Computed values

| Formula | Symmetry | System | Functional | Remark | Closest separation of the S atom pair [Å] |
|---|---|---|---|---|---|
| ordered PtSe1.4S0.2Te0.4 | No. 2 | short dopant–dopant distance | r²SCAN+D3(BJ) | - | 3.153 |
| Ba3Mn3Zn3Se8S | No. 1 | middle one of the dopant pairs | HSE06 | not the ground state | 4.287 |